DFT results

Si(100)-(2×1):OH,H (one pair per dimer, OH confined to one side of the dimer row), reaction MoO2Cl2 → MoOCl2(H)* + O* (in which the surface's Si-Si bond parts, with what it took from the surface in brackets), 1.18 nm² periodic slab, gas held at 10 Pa by transition-state theory on HSE06-D3(BJ)//r²SCAN+rVV10 (remark: r2SCAN+rVV10 missed its lab check on sticking probabilities; other bonds change too; with estimated vibrations) => log10 of the net turnover frequency in s⁻¹ at 150 °C, neglecting competing reactions -2.2, log10 of the net turnover frequency in s⁻¹ at 250 °C, neglecting competing reactions -2.1, log10 of the net turnover frequency in s⁻¹ at 350 °C, neglecting competing reactions -1.9, log10 of the net turnover frequency in s⁻¹ at 450 °C, neglecting competing reactions -1.8
a-InGaZnO4 obtained at a quenching rate of 3 K ps⁻¹, O atom (bonded to 2 In and 1 Zn; 4.00 Å from the defect) at an O vacancy (charge +2; the missing O was bonded to 3 Ga; nearest metals Ga at 1.7 Å, Ga at 2.1 Å, Ga at 2.7 Å, Ga at 2.7 Å and In at 3.3 Å) by LAK on r²SCAN geometries (remark: such values missed their lab check; a learned potential made the glass; includes a lasting rearrangement of the glass) => C_Q(¹⁷O) 5.73 MHz
Al0.25Ga0.75N/Si3N4 heterostructure formed on the polar surfaces of Al0.25Ga0.75N, N atom (bonded to 2 Al at 1.84 to 1.90 Å and 2 Ga at 1.95 to 2.00 Å; 1.8 Å from the defect's centre; 1.3 Å into the Al0.25Ga0.75N from the interface at the metal face (0001) of Al0.25Ga0.75N) at an Al dangling bond (backed by three N) (charge +1; 1.2 Å into the Al0.25Ga0.75N from the interface at the metal face (0001) of Al0.25Ga0.75N) in a stack by PBEsol ΔSCF on HSE06 geometries (remark: atoms' shifts narrowly missed their lab check; one small model of the interface) => N 1s binding energy minus its average over interior sites of the Al0.25Ga0.75N without the defect 0.49 eV, initial-state (IS) core-level shift ΔE_IS of N 1s, with the mean binding energy inside the defect-free Al0.25Ga0.75N taken as zero 0.36 eV, final-state contribution to the N 1s binding-energy shift relative to the mean line inside defect-free Al0.25Ga0.75N 0.13 eV
rock salt-type AlN:Er (50% of cations), fully relaxed Al24Er24N48 supercell, one special quasi-random structure by r²SCAN+rVV10 (remark: this method missed its lab check) => relative energy (wurtzite phase = 0) 195.7 meV per formula unit
hydrogenated amorphous silicon carbonitride (SiCN:H) with 21% H (modelled as Si46N32C26H28), one HCl molecule by rev-vdW-DF2 on r²SCAN+rVV10 geometries (remark: not checked against measurements; the glass is a bond-switching model; for the intact gas, which may also react with the glass; may be too low, as a cell with no path isn't counted) => barrier to permeation (highest point of the easiest path through the glass, relative to the free gas, median from one cell) 0.90 eV
silicon-doped ZrO2, monoclinic P21/c polymorph, 6.25% cation-site doping, polar-phase (111) in-plane lattice, ε_∥ = +3%, this phase in its lowest-energy epitaxial orientation, single quasirandom Zr30Si2O64 supercell by r²SCAN+rVV10 => average dynamical charge of Si, Born (transverse) 4.25 e, average dynamical charge of Zr, Born (transverse) 5.29 e, average dynamical charge of O, Born (transverse) -2.61 e
Pt (111), bare, reaction Ru(tmm)(CO)3 → C7H5O3Ru* + H* (by C-H scission; Ru(tmm)(CO)3 = tricarbonyl(trimethylenemethane)ruthenium) at a full inhibitor layer of (dimethylamino)trimethylsilane (bound by SiMe3(NMe2) → SiC5H14N* + ½ H2; 1.8 per nm²), 1.67 nm² periodic slab, gas held at 10 Pa by transition-state theory on rev-vdW-DF2//r²SCAN+rVV10 (remark: not checked against measurements; the inhibitors move aside, over an unknown barrier; with estimated vibrations) => log10 of the forward rate constant from the adsorbed state (s⁻¹) at 250 °C -3.4
180° domain wall of (010) orientation in HfO2 in its polar orthorhombic Pca2_1 structure, with the tetragonal pattern reversed and the polar layers in register, which is locally Pbca, strained across the polar axis by 0% along a and -3% along b by HSE06 on r²SCAN+rVV10 geometries (remark: not checked against measurements) => domain-wall energy -54.3 mJ/m², wall-migration energy barrier for a single step of the entire wall, with O moving across the cation plane 222.7 mJ/m²